- ordered Hf₀.₇₅Ti₀.₂₅O₂ (I4̄2m, #121): DFT (PBE) calculated smallest direct gap 3.489 eV
- indium gallium aluminum oxide In₂GaAlO₆ (P6̄m2, #187), external pressure of 8 GPa: r2SCAN meta-GGA calculated smallest direct gap 3.136 eV
- InAl2BP4 (P3m1): r2SCAN meta-GGA calculated smallest direct gap 0.385 eV
- copper indium gallium oxide Cu₂InGaO₄ (P3̄m1, #164), +2.4% (0001) biaxial strain: GW (G0W0 from PBEsol) calculated smallest direct gap 1.844 eV
- Al3NP2 (P3m1), -3% biaxial strain in the (0001) plane: B3LYP calculated smallest direct gap 1.194 eV
- h-ScN (P63/mmc): GW (G0W0 from PBE) calculated smallest direct gap 2.126 eV [lab value: ScN (rock-salt, Fm-3m): smallest direct gap = 2.1 eV]
- cubic GeTe (Fm3̄m, #225): HSE06 hybrid DFT calculated smallest direct gap 0.507 eV
- Al₂GaPAs₂ (P3m1, #156): GW (G0W0 from PBE) calculated smallest direct gap 2.028 eV